First-principles data

CuFe2(AsO4)2(OH)2 in P-1 / r2SCAN+U / largest spin magnetic moment in an atom-centered sphere 3.96 μ_B
NbPt5Zn in P4/mmm / DFT (r2SCAN) / plasma frequency ωp 3.86 eV / RMS Fermi velocity 5.13 ×10⁵ m/s / ρλ 19.9 ×10⁻¹⁶ Ω m² / lowest Drude plasma frequency 2.49 eV / highest plasma frequency ωp in any direction 4.38 eV / resistivity scaling figure of merit ρλ for the best axis 15.4 ×10⁻¹⁶ Ω m²
Ti6MoZn5 in Cmmm / DFT (r2SCAN) / ħω_p (intraband, unscreened) 2.47 eV / unscreened plasma energy (minimum over polarisation directions) 1.82 eV / lowest plasmon frequency 15.45 eV / solar-weighted absorptance of an optically thick sample 45 % / T_vis of a 10 nm film 19 % / hyperbolic spectral bandwidth Δ(ħω) 0.00 eV
Ba2LaIn2Bi4 in C2/m / r2SCAN+rVV10 / barycentre of the filled part of the In 5s band referenced to the Fermi energy -5.67 eV / electron occupation of the 5p subshell per indium atom 1.8 / electron occupation of the 6s subshell per bismuth atom 1.7 / barycentre of the filled part of the Bi 6s band referenced to the Fermi energy -11.11 eV / electron occupation of the 6p subshell per bismuth atom 3.9 / barycentre of the filled part of the Bi 6p band referenced to the Fermi energy -2.51 eV
Ba6HgTe3I2 in C2/m / r2SCAN+rVV10 / mean atomic volume 43.0 Å^3/atom
Ni2Ga2Ge in P-3m1 / DFT (r2SCAN) / CIE 1976 lightness 78 / a* 2 / CIELAB b* (+ yellow, − blue) 3 / C* value in CIELAB color space 4
Y10Ga3Si3 in P-62m / DFT (r2SCAN) / plasma frequency ωp 1.33 eV / RMS Fermi velocity 1.96 ×10⁵ m/s / ρλ 59.5 ×10⁻¹⁶ Ω m² / lowest Drude plasma frequency 0.94 eV / highest plasma frequency ωp in any direction 1.49 eV / resistivity scaling figure of merit ρλ for the best axis 47.1 ×10⁻¹⁶ Ω m²
K3Ac2BiS6 in C2/m / r2SCAN+rVV10 / conduction-band effective mass 0.81 m_0